Within PBEsol+DMFT, Pd substituting for Ir in B2 IrAl (Pm-3m) (1 in 16) is found to have a highest long-lived on-site d-electron moment in the paramagnetic (PM) phase of 0.038 μ_B and a highest instantaneous on-site magnetic moment of the d electrons of 0.694 μ_B.
a Hf<sub>3</sub>Mg<sub>5</sub>(110) slab (P4/mmm, No. 123) (4.4 Å film) was studied in HSEsol, where its calculated band gap equals 0.0 eV.
a TlRuF<sub>6</sub>(11-20) slab (R-3m, No. 166) (3.9 Å film) was studied in HISS, where its calculated band gap equals 4.2 eV.
a Hg<sub>3</sub>BeS<sub>4</sub>(100) slab (I-42m, No. 121) (8.4 Å film) was studied in N12, where its electron affinity χ equals 5.0 eV.
A neutral vacant Ag site (VAg) in Zn<sub>2</sub>AgMg<sub>5</sub> (Fmmm, No. 69) (32-atom cell, from the pure elements) was studied in TM (remark: doubtful: it includes the strain energy of another functional's geometry), where its defect formation enthalpy ΔH<sub>f</sub> equals 1.0 eV.
Within r²SCAN+rVV10, Ni substituting for Co in LaCoC2 (Amm2) (1 in 8) is found to have a substitution energy E<sub>sub</sub> of -0.4 eV.
A sheet of Zr<sub>4</sub>S<sub>7</sub>Se (Cm, No. 8) (3 layers) was studied in LDA, where its cleavage energy equals 0.3 J/m².
a CuScBaTe<sub>3</sub>(010) slab (P2<sub>1</sub>/m, No. 11) (8.5 Å film) was studied in HSE06, where its calculated direct gap E<sub>g</sub>,dir equals 2.071 eV.
In incorporated on the S sublattice (InS) (site 1 of 3) in HfS<sub>3</sub> (P2<sub>1</sub>/m, No. 11) (8.33% In) was studied in HSE06, where its calculated energy of the lowest unoccupied state relative to the highest occupied state equals 0.000 eV.
Within HSE06, a MoHfO<sub>4</sub>(110) slab (I4<sub>1</sub>/amd, No. 141) (3.5 Å film) is found to have a total magnetic moment per atom of 0.3 μB per atom.
Within vdW-DF2, the (100) surface of BaAg4Sb2 (P42/mnm) (12.7 Å film) is found to have a work function Φ of 4.1 eV.
Within HISS, NiAu5Cu6 (Cmmm) is found to have a calculated band gap of 0.0 eV.